Calculations on ordered In$_{0.5}$Ga$_{0.5}$Al$_2$NAs$_2$ (space group C2/m) with r²SCAN yield a mean distance d$_{avg}$ of the 6 nearest atoms from the N site of 2.216 Å.